We ran DFT (r2SCAN) on intermetallic Sc4PdInGa2 [R-3m] and found that its interband part of Im ε(ω) at a photon energy of 0.5 eV is 45, its interband part of Im ε(ω) at a photon energy of 0.75 eV is 29, its interband part of Im ε(ω) at a photon energy of 1 eV is 27, its interband part of Im ε(ω) at a photon energy of 1.25 eV is 23, its interband part of Im ε(ω) at a photon energy of 1.5 eV is 21 and its interband part of Im ε(ω) at a photon energy of 2 eV is 15.

When intermetallic Ta6VAl [Pm-3] is calculated with DFT (r2SCAN), the interband part of Im ε(ω) at a photon energy of 3 eV is 16 and the interband part of Im ε(ω) at a photon energy of 5 eV is 11.

We ran DFT (r2SCAN) on Sr2Tc2Si2C [C2/m] and found that its interband part of Im ε(ω) at a photon energy of 3 eV is 10 and its interband part of Im ε(ω) at a photon energy of 5 eV is 5.6.

We ran DFT (r2SCAN) on intermetallic Ca2Pt4AlSn3 [P-4m2] and found that its interband part of Im ε(ω) at a photon energy of 3 eV is 6.6 and its interband part of Im ε(ω) at a photon energy of 5 eV is 6.6.

We ran DFT (r2SCAN) on nickel palladium silicide (NiPdSi) [P-62m] and found that its interband part of Im ε(ω) at a photon energy of 0.5 eV is 29, its interband part of Im ε(ω) at a photon energy of 0.75 eV is 29, its interband part of Im ε(ω) at a photon energy of 1 eV is 24, its interband part of Im ε(ω) at a photon energy of 1.25 eV is 30, its interband part of Im ε(ω) at a photon energy of 1.5 eV is 34 and its interband part of Im ε(ω) at a photon energy of 2 eV is 16.

We ran DFT (r2SCAN) on La2Rh2Cu [Immm] and found that its interband part of Im ε(ω) at a photon energy of 3 eV is 19 and its interband part of Im ε(ω) at a photon energy of 5 eV is 8.5.

We ran DFT (r2SCAN) on intermetallic Mg2RhAu4 [I4/mmm] and found that its interband part of Im ε(ω) at a photon energy of 3 eV is 13 and its interband part of Im ε(ω) at a photon energy of 5 eV is 4.8.

When intermetallic Co3Ir [Cmmm] is calculated with DFT (r2SCAN), the interband part of Im ε(ω) at a photon energy of 3 eV is 20 and the interband part of Im ε(ω) at a photon energy of 5 eV is 5.7.